First-principles data

At the optB88-vdW//r2SCAN+rVV10 level, the reaction HfCl4 → HfCl3* + Cl* at a full inhibitor layer of butylphosphonic acid (bound by BuPO3H2 → PC4H10O3* + ½ H2; 5.9 per nm²), less one molecule per cell, on clean Mo(110) (surface cell area 1.54 nm²) (remark: not checked against measurements; the reference layer relaxed to a lower form) shows an adsorbed-product state energy with respect to the isolated reactants of 1.21 eV.

According to optB88-vdW//rev-vdW-DF2, *Al(C2H5)2 + *RuF5 → *Al(C2H5)2F + *RuF4 on Al-terminated RuAl(100) (remark: this method puts whole depositions too far uphill) has an energy of reaction with all species adsorbed separately of -2.67 eV.

At the RPBE//r2SCAN+rVV10 level, the reaction O-H* + Si(OEt)4 → O-Si(OEt)3* + EtOH (first ligand exchange) on amorphous InGaZnO4 with an areal OH density of 6.9 groups/nm² (1.16 nm² supercell) (remark: not checked against measurements; one patch of a glass that a learned potential made) shows an energy of the separated products relative to the separated reactants of -0.09 eV, an energy of the separated products relative to the separated reactants, at the best site found of -0.08 eV, an E(adsorbed products) − E(separated reactants), before desorption of 0.17 eV and an energy required to desorb the gaseous product of -0.26 eV.

According to r2SCAN+rVV10//rev-vdW-DF2, the reaction CH2CHCHCH2* → CH2CHCCH2* + H* on Rh(111) (remark: not checked against measurements; the slab's lower magnetic state isn't used) has an energy of reaction with all species adsorbed separately of -0.06 eV.

At the RPBE//rev-vdW-DF2 level, CHCC* → CH* + C2* on Co/Si-terminated CoSi2(110) (remark: not checked against measurements) shows an energy of reaction with all species adsorbed separately of 0.43 eV.

At the optB88-vdW//r2SCAN+rVV10 level, the reaction MoCl5 → MoCl4* + Cl* (opening one of the surface's Si-Si bonds) on Si(100)-(2×1) with H-Si-Si-H surface dimers (one H per dimer atom) (surface cell area 1.18 nm²) (remark: not checked against measurements) shows an adsorbed-product state energy with respect to the isolated reactants of -0.81 eV.

At the r2SCAN+rVV10//rev-vdW-DF2 level, the loss of one H atom from adsorbed CH2CCH2 to the Cu(111) surface, leaving CH2CCH* and H* (remark: not checked against measurements) shows an energy of reaction with all species adsorbed separately of -0.02 eV.

According to RPBE//rev-vdW-DF2, the reaction SiHCl3* → SiHCl2* + Cl* on Ir(111) (remark: not checked against measurements) has an energy of reaction with all species adsorbed separately of -0.84 eV.